First-principles data

Task: estimate the HSE12s result for the (11-20) surface of CaCu2Al (R3m) (4.2 Å film).
Answer: work function 3.6 eV